DFT results

## gas-phase F⁺ formation via e⁻ + BrF → Br + F⁺ + 2e⁻
B2GP-PLYP-D3(BJ)//ωB97X-D3(BJ) results
remark: not checked against measurements
0 K thermochemical threshold energy: 19.76 eV

## gas-phase dissociative electron attachment e⁻ + AlCl2(NEt2) → AlCl2⁻ + NEt2
ωB97M-V//ωB97X-D3(BJ) results
remark: not checked against measurements
0 K thermochemical threshold energy: 1.58 eV

## electron-impact dissociative attachment of CrO2Cl2 gas forming CrOCl2 and O⁻
B2GP-PLYP-D3(BJ)//ωB97X-D3(BJ) results
remark: not checked against measurements; the double hybrid and the other functionals disagree; spin-contaminated
0 K thermochemical threshold energy: 4.60 eV

## the gas-phase dissociative electron attachment e⁻ + WCp(CO)2 → WCp(CO)⁻ + CO
PBE0-D3(BJ)//ωB97X-D3(BJ) results
remark: not checked against measurements; a ground state's spin is unsure
0 K thermochemical threshold energy: 1.57 eV

## gas-phase dissociative electron attachment e⁻ + Rh(CO)(PMe3) → Rh(PMe3)⁻ + CO
PBE0-D3(BJ)//ωB97X-D3(BJ) results
remark: not checked against measurements
0 K thermochemical threshold energy: 1.68 eV

## dissociative (e,2e) reaction of gas-phase VF3 leading to neutral VF2 and the F⁺ ion
r2SCAN-D4//ωB97X-D3(BJ) results
remark: not checked against measurements
0 K thermochemical threshold energy: 22.90 eV

## gas-phase dissociative ionization e⁻ + IrMeF3 → IrMeF2⁺ + F + 2 e⁻
CCSD(T)//ωB97X-D3(BJ) results
remark: not checked against measurements; a ground state's spin is unsure
0 K thermochemical threshold energy: 12.52 eV

## gas-phase dissociative ionization e⁻ + SiEtCl → SiEt⁺ + Cl + 2 e⁻
B2GP-PLYP-D3(BJ)//ωB97X-D3(BJ) results
remark: not checked against measurements
0 K thermochemical threshold energy: 11.26 eV

## Zn(NH2)⁻ formation through loss of neutral NH2 in DEA to gaseous Zn(NH2)2
CCSD(T)//ωB97X-D3(BJ) results
remark: not checked against measurements
0 K thermochemical threshold energy: 2.53 eV

## electron-impact ion-pair formation from gas-phase RuCl2 giving RuCl⁺ and Cl⁻
CCSD(T)//ωB97X-D3(BJ) results
remark: not checked against measurements
0 K thermochemical threshold energy: 8.65 eV

## gas-phase dissociative electron attachment e⁻ + GaMe2(NHMe) → GaMe(NHMe) + CH3⁻
PBE0-D3(BJ)//ωB97X-D3(BJ) results
remark: not checked against measurements
0 K thermochemical threshold energy: 3.25 eV

## dissociative attachment of a free electron to SbHF (gas phase, products SbF⁻ and H)
B2GP-PLYP-D3(BJ)//ωB97X-D3(BJ) results
remark: not checked against measurements
0 K thermochemical threshold energy: 1.25 eV

## gas-phase electron-impact dissociative ionization GeF4(NH3) + e⁻ → NH3⁺ + GeF4 + 2e⁻
ωB97M-V//ωB97X-D3(BJ) results
remark: not checked against measurements
0 K thermochemical threshold energy: 10.84 eV

## electron-impact dissociative attachment of IrO2(OH) gas forming IrO(OH) and O⁻
B2GP-PLYP-D3(BJ)//ωB97X-D3(BJ) results
remark: not checked against measurements
0 K thermochemical threshold energy: 3.37 eV

## the gas-phase dissociative ionization e⁻ + SiMe3(NMe2) → SiMe2(NMe2) + CH3⁺ + 2 e⁻
r2SCAN-D4//ωB97X-D3(BJ) results
remark: not checked against measurements
0 K thermochemical threshold energy: 13.67 eV

## gas-phase electron–GaF2Br collision process yielding the GaF2⁺ fragment ion, a neutral Br atom and 2 free electrons
r2SCAN-D4//ωB97X-D3(BJ) results
remark: not checked against measurements
0 K thermochemical threshold energy: 12.93 eV

## electron-impact ion-pair formation from gas-phase SnH2Cl2 giving SnHCl2⁺ and H⁻
r2SCAN-D4//ωB97X-D3(BJ) results
remark: not checked against measurements
0 K thermochemical threshold energy: 10.53 eV

## gas-phase dissociative ionization e⁻ + SiH3(NMe2) → SiH2(NMe2)⁺ + H + 2 e⁻
CCSD(T)//ωB97X-D3(BJ) results
remark: not checked against measurements
0 K thermochemical threshold energy: 10.01 eV

## gas-phase ion-pair formation e⁻ + GeMe(NH2)2 → Ge(NH2)2⁺ + CH3⁻ + e⁻
B2GP-PLYP-D3(BJ)//ωB97X-D3(BJ) results
remark: not checked against measurements
0 K thermochemical threshold energy: 9.68 eV

## electron-impact dissociative attachment of TiOCl gas forming TiCl and O⁻
ωB97M-V//ωB97X-D3(BJ) results
remark: not checked against measurements; unsure, as CCSD(T) disagrees
0 K thermochemical threshold energy: 5.40 eV

## the gas-phase dissociative electron attachment e⁻ + HfCl4 → HfCl3⁻ + Cl
ωB97M-V//ωB97X-D3(BJ) results
remark: not checked against measurements
0 K thermochemical threshold energy: 3.89 eV

## dissociative (e,2e) reaction of gas-phase WH2F4 leading to neutral WH2F3 and the F⁺ ion
r2SCAN-D4//ωB97X-D3(BJ) results
remark: not checked against measurements
0 K thermochemical threshold energy: 22.65 eV

## dissociative attachment of a free electron to POCl2 (gas phase, products PCl2⁻ and O)
B2GP-PLYP-D3(BJ)//ωB97X-D3(BJ) results
remark: not checked against measurements
0 K thermochemical threshold energy: 3.25 eV

## gas-phase dissociative electron attachment e⁻ + Cu(acac)(NH3) → Cu(acac)⁻ + NH3, acac: acetylacetonato
B2GP-PLYP-D3(BJ)//ωB97X-D3(BJ) results
remark: not checked against measurements
0 K thermochemical threshold energy: 0.96 eV